First-principles data

According to rVV10, a two-dimensional crystal of monoclinic Mo2SSeTe2 (Cm) (1-layer slab) has an electron effective mass of 0.59 m0.
At the HSE06+D3 level, alpha-MgCl2 (R-3m) shows an electron effective mass of 0.38 m0.
At the vdW-DF-cx level, monoclinic Cd2Zn2S3Se (Cm) shows an electron effective mass of 0.13 m0.
According to HSE06 hybrid DFT, monoclinic BaSn5Te6 (C2/m) (remark: doubtful) has an electron effective mass of 0.14 m0.
According to DFT-LDA, Zn2Ge3O8 (C2/m) has an electron effective mass of 0.26 m0.
According to SCAN+rVV10, Cs4Bi2O5 (Cm) has an electron effective mass of 1.30 m0.
At the r2SCAN meta-GGA level, Cd4HgS3Se2 (Imm2) shows an electron effective mass of 0.10 m0.
According to r2SCAN+D3(BJ), a two-dimensional crystal of monoclinic SbSeO (C2) (2 layers thick) has an electron effective mass of 0.67 m0.
At the r2SCAN meta-GGA level, NbVO5 (P-1) (remark: doubtful) shows an electron effective mass of 1.60 m0.
At the DFT (PBEsol) level, Ag3NbSe3Te (R3m) shows an electron effective mass of 1.12 m0.
According to DFT (PBEsol), Ti2Fe3Sb2 (R3m) (remark: doubtful) has an electron effective mass of 2.95 m0.
At the r2SCAN meta-GGA level, Pb3S2Se (P21/m) shows an electron effective mass of 0.17 m0.
At the r2SCAN meta-GGA level, rhombohedral CsLi2BiBr6 (R-3) shows an electron effective mass of 0.87 m0.
At the DFT (PBEsol) level, CsKLaBiSe4 (P2/m) (remark: doubtful) shows an electron effective mass of 0.29 m0.
At the r2SCAN+rVV10 level, tetragonal YBiO4 (I41/amd) shows an electron effective mass of 0.31 m0.
According to revTPSS, tetragonal AgBO2 (silver metaborate) (I-42d) has an electron effective mass of 0.46 m0.
At the DFT (PBEsol) level, tetragonal SnCd2HgS4 (I-4) shows an electron effective mass of 0.35 m0.
According to HISS, a two-dimensional crystal of triclinic In2SiS3 (P-1) (3 layers thick) (remark: doubtful: the k-points may have missed a band edge, or a crossing of bands) has an electron effective mass of 0.75 m0.
According to DFT (PBEsol), K4In4AsP3 (P1) (remark: doubtful: it relaxed to a cell whose proportions differ from the given one's by over 8%) has an electron effective mass of 0.20 m0.
According to r2SCAN meta-GGA, orthorhombic SrPbGeSe4 (Ama2) has an electron effective mass of 0.57 m0.
According to DFT-LDA, monoclinic BaPbSrCaTe4 (P2/m) (remark: doubtful) has an electron effective mass of 0.25 m0.
According to HISS, orthorhombic CaO4Cl2 (Ccce) has an electron effective mass of 0.78 m0.
At the DFT (PBEsol) level, monoclinic CsZnI3 (C2/m) shows an electron effective mass of 0.32 m0.
At the BEEF-vdW level, triclinic HfSe2I2 (P-1) shows an electron effective mass of 1.60 m0.